{"formula": "silanol-terminated SiO₂(101) in the α-cristobalite structure, αOH = 4.9 OH/nm² (single silanols only)", "case": "reaction O-Ru(EtCp)* + N2H4 → O-Ru(NHNH2)* + EtCpH (co-reactant's ligand exchange; following O-H* + Ru(EtCp)(dmpd) → O-Ru(EtCp)* + Hdmpd; the grafted Ru is bonded to one O and one OH of the surface; dmpd = 2,4-dimethylpentadienyl), slab model with a 1.63 nm² lateral cell", "xc": "HSE06-D3(BJ)//r²SCAN+rVV10", "remark": "r2SCAN+rVV10 missed its lab check on barriers; a spin crossing wasn't calculated; the reference surface relaxed to a lower form", "activation energy from the adsorbed state [eV]": 1.97, "relative energy of the transition state (zero = separated reactants) [eV]": 0.52, "barrier for the back reaction out of an intermediate [eV]": 1.09, "overall barrier height, largest energy difference between any state and a later, higher one, counting desorption [eV]": 3.75}